Compound; System; Method; Remark; ¹¹⁵In quadrupolar coupling constant C_Q [MHz]
a-InGaZnO4 at a low density of 5.53 g/cm³; In atom (bonded to 5 O at 2.04 to 2.39 Å), undefected host, quenched structure no. 5; HSE06 on r2SCAN geometries; "such values missed their lab check, which had only other elements; a learned potential made the glass"; 311